Computed values

underdense amorphous InGaZnO4 of density 5.53 g/cm³, O atom (bonded to 4 In; 3.52 Å from the defect) at interstitial H (charge +1; as a hydroxyl; nearest metals Zn at 2.6 Å, In at 2.7 Å, In at 2.8 Å, Ga at 3.2 Å and Ga at 3.2 Å) | r²SCAN (remark: not checked against measurements; a learned potential made the glass; includes a lasting rearrangement of the glass; without the cell's charged background, about 0.2 eV higher per unit of positive charge; with the core hole its sign may differ) | O 1s BE shift (initial state only) vs. mean O BE of the defect-free film -0.20 eV | initial-state contribution to the O 1s binding energy shift, referenced to the same atom with no defect present 0.26 eV
amorphous In-Ga-Zn-O (In:Ga:Zn = 4:1:1), O atom (bonded to 3 In; 3.38 Å from the defect) at interstitial H (charge -1; as H on metal; nearest metals In at 1.9 Å, In at 2.1 Å, In at 2.9 Å, In at 3.0 Å and Zn at 3.4 Å) | r²SCAN (remark: not checked against measurements; a learned potential made the glass; usually not the lowest form at this charge; without the cell's charged background, about 0.2 eV higher per unit of positive charge; with the core hole its sign may differ) | O 1s BE shift (initial state only) vs. mean O BE of the defect-free film -0.10 eV | initial-state contribution to the O 1s binding energy shift, referenced to the same atom with no defect present 0.07 eV
amorphous In-Ga-Zn-O (In:Ga:Zn = 2:1:1), O atom (bonded to 2 In, 1 Ga and 1 Zn; 3.51 Å from the defect) at an O vacancy (charge 0; the missing O was bonded to 3 In and 1 Zn; nearest metals Zn at 1.7 Å, In at 2.1 Å, In at 2.1 Å, In at 2.6 Å and In at 3.5 Å) | r²SCAN (remark: not checked against measurements; a learned potential made the glass; with the core hole its sign may differ) | O 1s BE shift (initial state only) vs. mean O BE of the defect-free film 0.56 eV | initial-state contribution to the O 1s binding energy shift, referenced to the same atom with no defect present -0.17 eV
amorphous In-Ga-Zn-O (In:Ga:Zn = 3:1:1), O atom (neighbours In at 2.07 Å (which has 4 O), In at 2.14 Å (6 O), In at 2.17 Å (6 O); 1.89 Å from the defect) at an O vacancy holding one H (charge +1; as H on metal; the missing O was bonded to 3 In; nearest metals In at 2.1 Å, In at 2.1 Å, In at 2.1 Å, Ga at 3.5 Å and In at 3.8 Å) | r²SCAN (remark: not checked against measurements; a learned potential made the glass; without the cell's charged background, about 0.2 eV higher per unit of positive charge; with the core hole its sign may differ) | O 1s BE shift (initial state only) vs. mean O BE of the defect-free film 0.07 eV | initial-state contribution to the O 1s binding energy shift, referenced to the same atom with no defect present 0.51 eV